DFT results

Cd3Zn4S7 in No. 8, neutral V_Cd defect (site 1 of 3), 28-atom supercell; DFT (r2SCAN); mean outward shift of the defect site's first shell of neighbours: -0.146 Å; largest shift of a host atom: 0.198 Å
BaLaAu4 in No. 191; r2SCAN+SOC; density of states within about 0.2 eV of the Fermi level: 0.576 states/eV per atom
Y3IrAg2(10-10) slab in No. 164, 17.1 Å thick layer; vdW-DF-C09; work function: 2.9 eV
In5AlAs4Sb2 in No. 156, Pb_In defect (site 2 of 5), on 1 of 15 sublattice sites; hybrid DFT (HSE06); calculated gap between filled and empty levels: 0.000 eV
Ni2AuIn2 in No. 127; MACE-MPA-0 (machine-learned potential); elastic constant C44: 38.95 GPa; Poisson's ratio (Hill average): 0.372; longitudinal speed of sound in a polycrystal: 3.447 km/s; transverse speed of sound in a polycrystal: 1.558 km/s; elastic Debye temperature: 204.3 K
MgLaIrGe2(1 0 0) slab in No. 119, 10.4 Å thick layer; rev-vdW-DF2; calculated band gap: 0.0 eV
YRh2PdGa4(11-20) slab in No. 166, 6.3 Å thick layer; DFT-PBEsol; surface energy: 1.4 J/m²
Ba2Sr6Au in Fm-3m, neutral Sr vacancy, 36-atom cell; hybrid DFT (HSE06); density of states within about 0.4 eV of the Fermi level: 0.967 states/eV per atom
AgBSe2, 2D slab; DFT-PBEsol; lattice constant a: 4.392 Å; lattice constant b: 7.153 Å; height between the outermost atoms: 3.210 Å
Hf4AlP(1 0 0) slab in No. 97, 16.3 Å thick layer; DFT (r2SCAN); mean distance to the nearest neighbour: 2.698 Å; distance between the film's outermost nuclei: 14.83 Å; shortest distance between two atoms: 2.591 Å
Y3O in P6322, neutral Y interstitial, 24-atom cell; hybrid DFT (HSE06); density of states within about 0.4 eV of the Fermi level: 0.742 states/eV per atom
In5Ga3NAs7 in No. 146; PET-OMat-S (machine-learned potential); elastic constant C44: 23.62 GPa; highest zone-centre vibration of the computed cell: 388.9 cm⁻¹; energy of mixing from Ga8NAs7 and In8NAs7 in the R3 structure: 40.34 meV/atom; Poisson's ratio (Hill average): 0.299; Vickers hardness (empirical estimate): 3.563 GPa; longitudinal speed of sound in a polycrystal: 3.744 km/s
Ca2GaGeAs in No. 11, P_Ge defect, on 1 of 6 sublattice sites; r2SCAN+rVV10; calculated gap between filled and empty levels: 0.000 eV
Ge6S3SeTe2 in No. 1, As_Te defect (site 1 of 2), on 1 of 4 sublattice sites; AM05; calculated gap between filled and empty levels: 0.000 eV
CsPdCl3 in Ibam; TASK; calculated band gap: 1.9 eV
1T-hafnium(IV) telluride in No. 164; hybrid DFT (HSE06); density of states within about 0.4 eV of the Fermi level: 0.129 states/eV per atom